Calculated properties

| Crystal | Space group | System | Functional | Remark | Result |
|---|---|---|---|---|---|
| InGa2P3 | I-4m2 | - | DFT (r2SCAN) | - | lattice parameter a 3.950 Å; cell parameter along the c axis 16.90 Å; calculated density 4.374 g/cm^3; average nearest-neighbor distance 2.401 Å; shortest bond length from In to its first coordination sphere 2.522 Å; d_max from In to its first coordination shell 2.522 Å |
| SrHfN2 | P4/nmm | - | GW (G0W0 from PBE) | - | theoretical minimum vertical band gap 2.468 eV |
| PtTeCl2 | P-1 | - | GAM | - | theoretical energy band gap 1.1 eV |
| B3N2As | I-4m2 | - | DFT-PBEsol | - | mean atomic volume 8 Å³ per atom |
| KNaTiF6 | P312 | +3% biaxial strain in the (10-10) plane | G0W0+BSE | - | binding energy of the first direct exciton 4.292 eV; optical gap (lowest bright exciton) 6.730 eV; refractive index at 589 nm including excitonic effects 1.418 |
| HgZn3STe3 | Amm2 | - | r2SCAN+rVV10 | - | formation energy -0.5 eV atom⁻¹ |
| Cd4Zn3S5Te2 | R3m | at 1.5 GPa | DFT (r2SCAN) | without LO-TO splitting | maximum zone-center phonon frequency (no LO-TO splitting) 334 cm⁻¹ |
| Pd5GaSe | P4/mmm | - | PET-MAD-S 1.6 (machine-learned potential) | - | formation energy -0.4 eV atom⁻¹ |
| GaGeTe | C2/m | +0.75% uniaxial strain along [100] | rVV10 | doubtful: it relaxed to a cell whose proportions differ from the given one's by over 8% | energy difference ΔE with respect to the unstrained lattice 0.362 meV atom⁻¹; uniaxial tensile stress (negative in compression) 0.527 GPa |
| cubic BaFeO3 | Pm-3m | - | hybrid DFT (HSE06) | - | minimum optical phonon frequency ω_min at the Γ point (imaginary modes negative) 136.7 cm⁻¹ |
| InGa2B2As5 | Imm2 | - | PET-MAD-S 1.6 (machine-learned potential) | - | arithmetic mean of the Voigt and Reuss shear moduli 54.59 GPa; Hill-averaged Young's modulus 134.0 GPa; highest phonon frequency at q = 0 for the cell used in the calculation 582.1 cm⁻¹; mixing energy relative to InGa4As5 and InB4As5 in the Imm2 structure 70.68 meV atom⁻¹; isotropic Poisson ratio (VRH) 0.227; empirically estimated Vickers hardness 8.242 GPa |
| CdHgZn2Te4 | Cm | -1% uniaxial strain along [100] | DFT-PBEsol | - | theoretical energy band gap 0.4 eV |
| AgLaSn | P63/mmc | on the lattice of MgLaSn | DFT-PBEsol | - | product of resistivity and electron mean free path along the c direction 14.86 10⁻¹⁶ Ω m² |
| Ir2Cu2Ag | C2/m | - | hybrid DFT (HSE06) | - | minimum optical phonon frequency ω_min at the Γ point (imaginary modes negative) 47.16 cm⁻¹ |
| ZnCd3S2Te2 | Fmm2 | - | DFT (r2SCAN) | without LO-TO splitting | maximum zone-center phonon frequency (no LO-TO splitting) 266 cm⁻¹ |
| CuSnBi | F-43m | at 4.5 GPa | DFT (r2SCAN) | - | theoretical energy band gap 0.0 eV |
| WInO4 | Cmmm | +1% biaxial strain in the (001) plane | DFT (r2SCAN) | without LO-TO splitting | maximum zone-center phonon frequency (no LO-TO splitting) 796 cm⁻¹ |
| Pt3S2Se4 | P-3m1 | - | rVV10 | - | formation energy -0.4 eV atom⁻¹ |
| CdHg2Zn3Te6 | P3m1 | - | DFT-PBEsol | - | K_0 45 GPa |
| FePtF6 | R-3 | - | DFT-PBEsol | - | formation energy -1.6 eV atom⁻¹ |
| RbBaHgSb | F-43m | - | PET-MAD-S 1.6+D3(BJ) (machine-learned potential) | - | v_L (polycrystal) 2.710 km/s; polycrystalline transverse sound velocity 1.554 km/s; Debye temperature from elastic constants 154.1 K |
| BiInS3 | P21/m | - | DFT-PBEsol | - | formation energy -0.5 eV atom⁻¹ |
| ScGa2 | P6/mmm | - | DFT (r2SCAN) | - | basal-plane ρλ 16.85 10⁻¹⁶ Ω m²; product of resistivity and electron mean free path along the c direction 11.59 10⁻¹⁶ Ω m² |
| CaGa2SiN4 | I-42m | at 6 GPa | DFT-PBEsol | - | mean atomic volume 11 Å³ per atom |